Simulation summary

Within r2SCAN meta-GGA, La₂MgIr₄P₃ (P4̄m2) is found to have a mean interband ε2 from 800 to 2500 nm of 23.

Within r2SCAN+rVV10, PdRh2Te6 (C2/m) is found to have a mean interband ε2 from 800 to 2500 nm of 27.